Computed values

compound; case; functional; remark; isotropic hyperfine coupling constant of ¹⁷⁷Hf [MHz]; dipolar ¹⁷⁷Hf hyperfine coupling constant T (A∥ = a_iso + 2T) [MHz]
monoclinic hafnium(IV) oxide; complex of an O monovacancy and La substituting for Hf (VO–LaHf), charge -2, spin 1/2, on the O site with 3 Hf at a mean 2.08 Å, about C1 symmetry, nucleus: Hf with 6 O at 2.03 to 2.31 Å, 3.24 Å from the atom with the most spin; r2SCAN on HSE06 geometries; "hardly checked against measurements for such a metal; the orbital term is left out, and may be large; the isotropic part lacks core polarization"; -31.4; -2.56